formula  system  theory  remark  result
a 3-atom Nb cluster on bare rutile TiO2(110)  unreacted with the surface  DFT-PBEsol  the same calculation in r2SCAN+rVV10 missed its lab check; rests on an intact structure that is metastable against reacting with the surface; depends on the slab's thickness  energy of the non-flat (heaped or upright) geometry referenced to the flat-lying geometry 1.23 eV
wet-etch step in which H₃PO₄ and H₃O⁺ in water jointly break the Si-N bond of the SiCN cluster model Si(CH₃)(NH₂)₂-NHSiH₃  explicit solvation by 3 extra waters, 1 molar etchant in preassociated form, associative channel  LC-ωPBE-D3(BJ)/SMD//B3LYP-D4  this method missed its lab check  G_rel of the product complex (25 °C, reference: infinitely separated reactants) -89.2 kJ mol⁻¹
alpha-aluminum(III) oxide  substitutional Ca impurity at the Al site complexed with H in an interstitial position (Ca_{Al}–Hᵢ), defect charge +1, electron spin 1/2, point symmetry ~C1  DFT-HSE06  -  integrated spin density summed over all Al sites -0.02 electrons; integrated spin density summed over all Ca sites 0.02 electrons; integrated spin density summed over all H sites 0.00 electrons; integrated spin density summed over all O sites 1.00 electrons
amorphous indium zinc oxide with an atomic In:Zn ratio of 1:1  O atom (bonded to 2 In and 2 Zn; 3.35 Å from the defect) at an O vacancy holding one H (charge -1; as H on metal; the missing O was bonded to 1 In and 2 Zn; nearest metals Zn at 1.7 Å, Zn at 1.9 Å, In at 2.1 Å, Zn at 3.3 Å and Zn at 3.5 Å)  LAK on r2SCAN geometries  such values missed their lab check; a learned potential made the glass; it may ionize in a larger cell; metals trap two of the electrons, and in HSE06 such forms are almost never as stable as charge +1  nuclear quadrupole coupling constant C_Q of ¹⁷O -2.36 MHz
adsorbate-free Cu (111) facet  C atom (bonded to 3 H and S; one of 2 alike) of intact adsorbed Me2S2, surface coverage 1.14 nm⁻²  r2SCAN ΔSCF on r2SCAN+rVV10 geometries  its lab check passed, but had no case like this; at best metastable, as a reacted form is lower  C 1s core-level binding energy (CLBE, Fermi-level reference, aligned to one measured peak) 285.53 eV
H diffusion along the coincidence interface of Mo(110) with Ta-terminated WC-type TaN(0001)  matched at 15:14 surface cells, rotated by 0.4°, TaN strained by 1.4% and -0.7%  RPBE  the same calculation in r2SCAN missed its lab check; an idealized interface  energy barrier for interstitial hydrogen migration parallel to [-111] 0.67 eV; energy barrier for interstitial hydrogen migration parallel to [1-12] 0.67 eV
O interstitial at the a-SiO₂/a-InGaZnO₄ interface, structural model 2  6.3 Å into the amorphous InGaZnO4 from interface 2, bonded to 1 Ga + 1 In + 1 Zn at charge +2, bonded to 1 Ga + 1 In + 1 Zn at charge -2  DFT-HSE06  one site in one model; the glass itself may hold the carrier; this method missed its lab check; includes rebonding  configuration coordinate displacement ΔQ for the +2/+1 transition 19.3 amu^½ Å
amorphous InGaZnO4 with 6.9 OH per nm²  N atom (in C4H13N2OSn; bonded to 2 C and Sn) of the adsorbed product of the step O-Sn(NMe2)3* + H2O → O-Sn(NMe2)2(OH)* + HNMe2 (earlier: Sn(NMe2)4 binds at O-H and loses NMe2 as HNMe2), coverage 0.86 per nm²  PBEsol ΔSCF on r2SCAN+rVV10 geometries  not checked against measurements; one small patch, and a learned potential made the glass; the surface is metastable, as it has a lower form; the product may have lower forms  N 1s binding energy shift with respect to N bound to 2 C and one Sn in gas-phase TDMASn -1.27 eV